BEEF-vdW predicts that La$_3$Pt$_4$Cd$_4$ in Immm (remark: doubtful: it includes the strain energy of another functional's geometry) has a formation enthalpy of -0.8 eV/atom.
GGA-PBEsol gives Sc$_4$CuTe in P2$_1$/m a formation enthalpy of -0.5 eV/atom.